Q: What does r²SCAN give for an ordered alloy with molybdenum at a site fraction x = 1/8 on the titanium sublattice of TiN (Fm-3m) (neutral Ti7MoN8 cell of symmetry Fm-3m, in tension along [100], other stresses relaxed)?
A: The length of the most stretched Ti–N bond at 0% tensile strain is 2.076 Å, the length of the most stretched Ti–N bond at 1% tensile strain is 2.098 Å, the length of the most stretched Ti–N bond at 2.5% tensile strain is 2.132 Å, the length of the most stretched Ti–N bond at 5% tensile strain is 2.189 Å, the length of the most stretched Ti–N bond at 7.5% tensile strain is 2.248 Å and the length of the most stretched Ti–N bond at 10% tensile strain is 2.308 Å.